Simulation summary

A C interstitial defect (C_{i}) in diamond cubic silicon (charge +1, spin 1/2, about C2v symmetry, nucleus: Si with 1 C at 1.85 Å and 3 Si at 2.34 to 2.45 Å, 1.85 Å from the atom with the most spin, mean of 2 alike) was studied in r2SCAN on HSE06 geometries, where its ∫(ρ↑ − ρ↓) dV over the atom's Voronoi cell equals 0.008 electrons.
Within ωB97X-D3(BJ), gaseous AlMe(NEt2)⁺ (singlet, cation of: (diethylamido)(methyl)aluminium) is found to have a ZPE of 4.767 eV.
the second transition state in the aqueous cleavage of the Ge-F bond of Ge(OH)3-F by acid hydrolysis with H3O⁺ (3 further explicit waters, etchant at 1 mol/L, associative path; at this point: Ge-F breaks and 2 H transfers) was studied in B3LYP-D4/C-PCM, where its r(Ge–F_leaving) equals 2.280 Å and its unsigned wavenumber of the imaginary mode equals 170 1/cm.
An O atom (bonded to 3 In at 2.06 to 2.14 Å) in amorphous oxide with a metal composition of In:Ga:Zn = 3:1:1 (pristine, quenched model 1) was studied in r²SCAN (remark: such values missed their lab check; a learned potential made the glass), where its ¹⁷O NMR quadrupolar coupling parameter C_Q equals 5.07 MHz and its quadrupole asymmetry parameter η equals 0.57.
the gas-phase reaction Si(CH3)3(OC(CH3)(CHC(CH3)(O))) → Si(CH2)(CH3)(OC(CH3)(CHC(CH3)(O))) + CH4 was studied in CCSD(T)//PBE0-D3(BJ) (remark: not checked against measurements), where its ΔH_rxn at 298 K equals 137.1 kJ mol⁻¹.
the gas-phase reaction BH3(NH2Me) → BH3 + MeNH2 was studied in ωB97M-V//PBE0-D3(BJ) (remark: this method missed its lab check), where its bond dissociation enthalpy, ΔH_298 equals 140.3 kJ mol⁻¹, its ΔG (298 K, 1 bar) equals 96 kJ mol⁻¹, its ΔG (500 K, 1 bar) equals 65 kJ mol⁻¹ and its ΔG (700 K, 1 bar) equals 35 kJ mol⁻¹.
Within PBEsol, O vacancy in amorphous HfO2 stack with Ru(0001) electrodes (site in the amorphous HfO2 film with 3 Hf bonds, 3.3 Å from the electrode's outermost plane at interface 2, 10.5×10¹³ cm⁻²) (remark: one site in one model) is found to have a number of electrons the electrode gains from the defect, from Bader analysis of 0.85.
oxygen vacancy in amorphous mixed In–Zn oxide, metal ratio In:Zn = 5:1 (structure 2, 174 atoms per cell, EF = EC, μ = ½E(O2)) was studied in r²SCAN (remark: a learned potential made the glass; not checked against measurements), where its ΔEf(min) + ΔEm(long-range) for charge state +2 equals 2.09 eV.